CuMnAl₂ (space group P4/mmm) by DFT-r2SCAN → total magnetic moment per atom 0.69 μB per atom
CrTi₂N₃ (space group P3̄m1), +4.5% shear strain between [1-100] and [0001] by DFT (LDA) → total magnetic moment per atom 0.35 μB per atom
Mn3FeNi12 (space group P4/mmm), +1.5% biaxial strain in the (001) plane by DFT-PBEsol → total magnetic moment per atom 1.14 μB per atom
InSbNi2O6 (space group R3) by DFT-r2SCAN → total magnetic moment per atom 0.00 μB per atom
NiCoRu₂ (space group P2/m), on the lattice of Fe2CoNi by DFT-PBE → total magnetic moment per atom 0.25 μB per atom
ScMn₂BiO₆ (space group R3), -2.4% biaxial strain in the (0001) plane by DFT-r2SCAN → total magnetic moment per atom 0.80 μB per atom
V₂TiWO₈ (space group P2/m), +3% uniaxial strain along [001] by DFT-PBE → total magnetic moment per atom 0.28 μB per atom
CoSr₂B₂O₆ (space group P2₁/c) by DFT-r2SCAN → total magnetic moment per atom 0.00 μB per atom
Ni₂FeAs₂O₉ (space group P1) by PBE+U → total magnetic moment per atom 0.00 μB per atom
FeCa₂SbO₆ (space group P2₁/m) by DFT-PBEsol (remark: not the ground state) → total magnetic moment per atom 0.49 μB per atom
MnK₂F₄ (space group I4/mmm), +1% biaxial strain in the (001) plane, other dimensions held by DFT-PBEsol → total magnetic moment per atom 0.00 μB per atom
RuLaSrBaO₆ (space group R3), -1.5% biaxial strain in the (0001) plane by DFT-PBE → total magnetic moment per atom 0.30 μB per atom
Ni₂PdCo₂Fe₅ (space group P4/mmm), at 6 GPa by DFT-r2SCAN → total magnetic moment per atom 2.05 μB per atom
Cu₃Mn (space group Cmmm), -1.5% uniaxial strain along [010] by DFT-PBEsol (remark: not the ground state) → total magnetic moment per atom 0.88 μB per atom
W3VS7Se (space group P3m1), -1% biaxial strain in the (0001) plane by PBE+D3(BJ) → total magnetic moment per atom 0.06 μB per atom
SnZnCo₂ (space group P4/mmm), spins alternating (001) planes by DFT-PBEsol → total magnetic moment per atom 0.00 μB per atom